Task: estimate the TPSS result for 4H-Ag (P63/mmc) (-1% biaxial strain in the (0001) plane).
Answer: density of states within about 0.2 eV of the Fermi level 0.275 states/eV per atom and mean Fermi velocity 13.67 10⁵ m/s

Q: What does WC give for CaLa2SnN (P4/mmm)?
A: The density of states within about 0.2 eV of the Fermi level is 0.484 states/eV per atom.